the splitting of surface-bound SiH3Cl into surface-bound SiH2Cl and H on the Ni/Si-terminated (111) face of NiSi already carrying 6.9 adsorbed chlorine atoms per square nanometer (simulation cell of 1.16 nm² in the surface plane) was studied in RPBE//rev-vdW-DF2 (remark: the reactant is unbound in this method, so this means little), where its energy barrier for the surface reaction from the adsorbed initial state equals 1.20 eV.
A surface Al atom (bonded to 3 N; 2.0 Å below the adsorbate-free surface's top heavy atom) beside reacted ZnEt2 (split into C2H5Zn (on F) and C2H5 (on Al)) on F/AlN(0001) at θ = 0.75 F per surface Al (coverage = 1.00/nm2) was studied in r2SCAN ΔSCF on r2SCAN+rVV10 geometries (remark: its lab check passed, but had no case like this; the slab has an unscreened polarization field; other products may be lower; less sure, as electrons probably drifted into a level that the hole pulls down), where its ΔBE_final(Al 2p3/2) vs. substrate peak equals 0.17 eV.
aqueous-phase scission of the indium–oxygen bond in InF2(H2O)-OIn(OH)2(H2O) (a molecular model for In2O3) by HCl (explicit solvation by 3 extra waters, 1 molar etchant in preassociated form, bond from metal to entering group formed first) was studied in LC-ωPBE-D3(BJ)/SMD//B3LYP-D4 (remark: this method missed its lab check; the change with temperature is unreliable; the metal has fewer neighbors than in many solids, so may react far more easily than its film; the metal may hold too few waters; ωB97M-V's barriers on metals are below measured ones; forms with a further bridge, which can be much lower, were left out), where its decadic logarithm of the Eyring–Polanyi rate per bond in s⁻¹ at 80 °C with the pre-formed etchant complex at 1 mol dm⁻³ equals 7.4.
Within r2SCAN, Si on Al's site next to interstitial H in rhombohedral LaAlO3 (R-3c) (charge 0, C1 symmetry, local vibrational mode: the 3rd highest of 3) (remark: may depend on the cell's size and k-points) is found to have a change in harmonic wavenumber upon deuteration at the defect's H site of -315.3 cm⁻¹, a ratio of harmonic wavenumbers before and after replacing the H atom in the defect with deuterium of 1.347 and a ¹⁶O → ¹⁸O isotope shift of the harmonic frequency for an O atom 1.73 Å from the defect Si atom of -3.0 cm⁻¹.